Fr2KBr3 (francium potassium bromide) (No. 164) by r2SCAN+rVV10 => mean Bader charge on francium atoms 0.84 e, mean Bader charge on potassium atoms 0.85 e, mean Bader charge on bromine atoms -0.84 e
Sc5InGe2 (scandium indium germanide) (No. 140) by r²SCAN => mean Bader charge on scandium atoms 1.36 e, mean Bader charge on indium atoms -2.46 e, mean Bader charge on germanium atoms -2.08 e